{"compound": "Si dangling bond (three O back bonds) near the interface of SiO2 with the polar faces of 4H-SiC", "system": "4.6 Å into the amorphous SiO2 from interface 1, the Si face, (0001), of 4H-SiC against SiO2, total charge 0, reaction: Si-Cl + H2O → Si-OH + HCl", "method": "DFT-r2SCAN", "remark": "one path at one site in one model; an end point may not be fully relaxed; a higher saddle may be missing; the path dips below its end; the products have a lower arrangement; only H's modes are counted, with one too many at the saddle; not checked against measurements", "zero-point energy of the transition state minus that of the reactant state, with hydrogen [eV]": 0.009, "ZPE correction to the forward barrier (D) [eV]": 0.006, "zero-point energy correction to the reverse barrier for hydrogen [eV]": 0.116, "ZPE correction to the reverse activation energy (D) [eV]": 0.082, "ΔE_ZPE (reaction, H) [eV]": -0.107, "reaction ZPE change, products minus reactants, with D [eV]": -0.076}
{"compound": "regular O atom near the interface of amorphous Al2O3 on β-Ga2O3(-201)", "system": "3.1 Å into the amorphous Al2O3 from interface 1, total charge +1, reaction: O-H → H on another O, sought towards the channel's middle", "method": "DFT-r2SCAN", "remark": "one path at one site in one model; only H's modes are counted, with one too many at the saddle; not checked against measurements", "zero-point energy of the transition state minus that of the reactant state, with hydrogen [eV]": -0.094, "ZPE correction to the forward barrier (D) [eV]": -0.066, "zero-point energy correction to the reverse barrier for hydrogen [eV]": -0.087, "ZPE correction to the reverse activation energy (D) [eV]": -0.061, "ΔE_ZPE (reaction, H) [eV]": -0.007, "reaction ZPE change, products minus reactants, with D [eV]": -0.005}
{"compound": "host In-O bond close to the interface of an amorphous Al2O3 film on amorphous InGaZnO4", "system": "2.0 Å into the amorphous InGaZnO4 from interface 1, total charge 0, reaction: In-O + NH3 → In-NH2 + H-O", "method": "DFT-r2SCAN", "remark": "one path at one site in one model; the bonds that change differ from those named; an end point may not be fully relaxed; more than one step, with one saddle converged; the path dips below its end; only H's modes are counted; not checked against measurements", "zero-point energy of the transition state minus that of the reactant state, with hydrogen [eV]": -0.160, "ZPE correction to the forward barrier (D) [eV]": -0.113, "zero-point energy correction to the reverse barrier for hydrogen [eV]": -0.139, "ZPE correction to the reverse activation energy (D) [eV]": -0.098, "ΔE_ZPE (reaction, H) [eV]": -0.021, "reaction ZPE change, products minus reactants, with D [eV]": -0.015}
{"compound": "O vacancy near an interface of the HfO2/SiO2/Si(001) stack", "system": "0.3 Å into the Si from interface 1, the upper (001) face of Si against SiO2, total charge 0, reaction: Si-Si + H2 → Si-H + H-Si", "method": "DFT-r2SCAN", "remark": "one path at one site in one model; only H's modes are counted; not checked against measurements", "zero-point energy of the transition state minus that of the reactant state, with hydrogen [eV]": -0.041, "ZPE correction to the forward barrier (D) [eV]": -0.029, "zero-point energy correction to the reverse barrier for hydrogen [eV]": -0.092, "ZPE correction to the reverse activation energy (D) [eV]": -0.065, "ΔE_ZPE (reaction, H) [eV]": 0.051, "reaction ZPE change, products minus reactants, with D [eV]": 0.036}
{"compound": "O vacancy near the amorphous HfO2/amorphous InGaZnO4 interface", "system": "1.5 Å into the amorphous HfO2 from interface 2, total charge 0, reaction: the O vacancy + H2 → 2 H on its cations", "method": "DFT-r2SCAN", "remark": "one path at one site in one model; the reactants have a lower arrangement; only H's modes are counted; not checked against measurements", "zero-point energy of the transition state minus that of the reactant state, with hydrogen [eV]": -0.105, "ZPE correction to the forward barrier (D) [eV]": -0.074, "zero-point energy correction to the reverse barrier for hydrogen [eV]": -0.040, "ZPE correction to the reverse activation energy (D) [eV]": -0.028, "ΔE_ZPE (reaction, H) [eV]": -0.065, "reaction ZPE change, products minus reactants, with D [eV]": -0.046}
{"compound": "regular O site near the interface between amorphous In3GaZn2O8 and amorphous Al2O3 on top of it", "system": "5.2 Å into the amorphous Al2O3 from interface 2, total charge +1, reaction: O-H → H on another O, sought towards the channel's middle", "method": "DFT-r2SCAN", "remark": "one path at one site in one model; only H's modes are counted; not checked against measurements", "zero-point energy of the transition state minus that of the reactant state, with hydrogen [eV]": -0.138, "ZPE correction to the forward barrier (D) [eV]": -0.097, "zero-point energy correction to the reverse barrier for hydrogen [eV]": -0.135, "ZPE correction to the reverse activation energy (D) [eV]": -0.095, "ΔE_ZPE (reaction, H) [eV]": -0.003, "reaction ZPE change, products minus reactants, with D [eV]": -0.002}
{"compound": "Si4O5N2 on Si(001)", "system": "Si dangling bond (backed by three Si, a centre of the Pb family) near the interface, 0.9 Å into the Si from interface 1, total charge +1, reaction: Si-H + H on an anion → bare Si + H2", "method": "DFT-r2SCAN", "remark": "one path at one site in one model; the H2 is bound to the site; only H's modes are counted; the same calculation in HSE06 missed its lab check", "zero-point energy of the transition state minus that of the reactant state, with hydrogen [eV]": -0.170, "ZPE correction to the forward barrier (D) [eV]": -0.120, "zero-point energy correction to the reverse barrier for hydrogen [eV]": -0.016, "ZPE correction to the reverse activation energy (D) [eV]": -0.012, "ΔE_ZPE (reaction, H) [eV]": -0.154, "reaction ZPE change, products minus reactants, with D [eV]": -0.109}
{"compound": "a regular In-O bond near the interface of amorphous HfO2 on amorphous InGaZn4O7", "system": "0.7 Å into the amorphous InGaZn4O7 from interface 2, total charge 0, reaction: among the atoms of In-O + H2O, a step that breaks Zn-O, O-Hf, Hf-O, Hf-O and O-H and forms In-O, Zn-O, Hf-O and O-H", "method": "DFT-r2SCAN", "remark": "one path at one site in one model; a more direct path may be much lower; only H's modes are counted; not checked against measurements", "zero-point energy of the transition state minus that of the reactant state, with hydrogen [eV]": -0.047, "ZPE correction to the forward barrier (D) [eV]": -0.033, "zero-point energy correction to the reverse barrier for hydrogen [eV]": -0.028, "ZPE correction to the reverse activation energy (D) [eV]": -0.020, "ΔE_ZPE (reaction, H) [eV]": -0.019, "reaction ZPE change, products minus reactants, with D [eV]": -0.013}